r²SCAN gives the (0001) facet of tsumoite (BiTe) an energy of hydrogen adsorption with the regularized-restored SCAN (r²SCAN) functional of 1.11 eV. r²SCAN, of the electrons alone, at long wavelengths predicts that orthorhombic La₃InO₆ (space group Cmc2₁, orthorhombic) has a birefringence Δn of 0.060 and an index of refraction of 2.051. DD-r²SCANH with spin-orbit coupling predicts that tetragonal Hg₂SnSe₄ (space group I-4, tetragonal) has a calculated band gap Eg of 1.0 eV. r²SCAN gives B2 YIn (space group Pm-3m) a magnetic moment per atom of 0.0 μB/atom. r²SCAN+rVV10 gives orthorhombic Sr₃In₂P₄ (space group Pnnm, orthorhombic) a D_calc of 4.27 g/cm^3, an energy above the convex hull of competing phases of -12 meV atom⁻¹ and a cohesive energy Ec of 3.84 eV atom⁻¹. As measured, it has a density of 4.28 g/cm³ (orthorhombic, X-ray density). r²SCAN predicts that PuIn4 (space group Imma) has a volume per atom of 25 Å³/atom. r²SCAN+rVV10 predicts that the O interstitial in tetragonal HgCd₃Te₄ (space group I-42m, tetragonal) has a binding energy of a single interstitial O atom of 0.18 eV, a volume change on inserting one O atom of 10.2 Å^3 and a change in total cell magnetisation on addition of one oxygen atom of 0.00 μ_B. r²SCAN predicts that rhombohedral Ba₃W₂O₉ (space group R-3c, rhombohedral) has a D_calc of 7.36 g/cm^3, an energy above the convex hull of competing phases of 0 meV atom⁻¹ and a cohesive energy Ec of 6.32 eV atom⁻¹.